First-principles data

Task: estimate the r²SCAN+rVV10 result for W₂SSe₃ (No. 156) (+0.75% axial strain in the [11̄00] direction).
Answer: energy relative to the unstrained cell 0.685 meV/atom and uniaxial stress, positive in tension 1.506 GPa